First-principles data

Na2ZnO2 [P21/c], ion: Na, by: vacancy, directions: 1 | r2SCAN (on a learned potential's structures, which DFT didn't relax again where its forces were small, with any size correction from that potential's own relaxations) | diffusion barrier of sodium vacancies along the easiest route 0.24 eV